[r2SCAN meta-GGA] beta-Bi2O3: density ρ = 8.91 g cm⁻³, decomposition energy ΔE_d (compound minus competing phases) = 8 meV/atom, cohesive energy per atom = 3.89 eV atom⁻¹ [expt.: density = 9.14 g/cm³ (β, tetragonal); Bi2O3 (P21/c): cohesive energy = 3.61 eV per atom (heats of formation)]